{"formula": "C2H4O2SSe", "sg": "Pc", "case": "at 3 GPa", "xc": "PET-OMat-S+D3(BJ) (machine-learned potential)", "lowest zone-center optical phonon frequency (negative if imaginary) [cm⁻¹]": 82.34}
{"formula": "HgZn4SeTe4", "sg": "Cm, No. 8", "case": "external pressure of 1.5 GPa", "xc": "HSE06", "mean atomic volume [A^3/atom]": 28.0}
{"formula": "Au3Ge", "sg": "I4/mcm", "case": "at 9 GPa", "xc": "WC", "D(E) averaged from about 0.4 eV below to about 0.4 eV above E_F [states/eV per atom]": 0.358}
{"formula": "MgV2Se4", "sg": "Fd-3m, No. 227", "xc": "LAK", "remark": "doubtful: it includes the strain energy of another functional's geometry", "E_form [eV per atom]": -1.02}
{"formula": "Ta2PdNiSi4", "sg": "Pm, No. 6", "xc": "r2SCAN", "mean atomic volume [A^3/atom]": 14.6}
{"formula": "TaPd6Al", "sg": "P4/mmm, No. 123", "case": "ε_[001] = -1%, uniaxial", "xc": "PBEsol", "D(E) averaged from about 0.2 eV below to about 0.2 eV above E_F [states/eV per atom]": 0.127, "total energy per atom referenced to zero strain [meV atom⁻¹]": 0.910, "uniaxial normal stress (compression negative) [GPa]": -1.885}
{"formula": "BaHfSb2O8", "sg": "C2/m, No. 12", "case": "-1.5% (001) biaxial strain", "xc": "LDA", "conduction-band effective mass [m0]": 0.45}
{"formula": "HgGe2O5", "sg": "P-1, No. 2", "xc": "GW (G0W0@HSE06)", "computed E_gap [eV]": 3.16}
{"formula": "Ag5GaAs", "sg": "P4/mmm", "xc": "WC", "D(E) averaged from about 0.2 eV below to about 0.2 eV above E_F [states/eV per atom]": 0.319}
{"formula": "cubic SrSnO3", "sg": "Pm-3m, No. 221", "case": "-1.5% (111) biaxial strain", "xc": "BLYP+D3(BJ)", "conduction-band effective mass [m0]": 0.16}
{"formula": "Co3Sn2", "sg": "P4/mmm, No. 123", "xc": "r2SCAN", "remark": "doubtful", "D(E) averaged from about 0.2 eV below to about 0.2 eV above E_F [states/eV per atom]": 0.470, "spin polarization near the Fermi level [%]": -39.53}
{"formula": "H6SeSBr2", "sg": "R3m, No. 160", "case": "+1% (0001) biaxial strain", "xc": "LDA", "conduction-band effective mass [m0]": 0.31}